First-principles data

Q: What does PBEsol give for Sr2HfTiO6 [Fm-3m, #225]?
A: The wavenumber of the lowest-lying optical phonon at the Brillouin zone centre (negative if imaginary) is -136.1 cm-1, the orientationally averaged electronic relative permittivity εr,∞ is 5.226, the direction-averaged n(0) is 2.286 and the Δn (ne − no) is 0.000.

Task: estimate the MACE-MPA-0 (machine-learned potential) result for Pb3CdSn2S6 [Cmmm].
Answer: wavenumber of the lowest-lying optical phonon at the Brillouin zone centre (negative if imaginary) -93.94 cm-1

Q: What does SevenNet-l3i5 (machine-learned potential) give for CaZnO2 [R3m, #160]?
A: The wavenumber of the lowest-lying optical phonon at the Brillouin zone centre (negative if imaginary) is 86.87 cm-1.

Task: estimate the PET-OMat-S (machine-learned potential) result for InBNP [P3m1, #156] (at p = 12 GPa).
Answer: wavenumber of the lowest-lying optical phonon at the Brillouin zone centre (negative if imaginary) 117.8 cm-1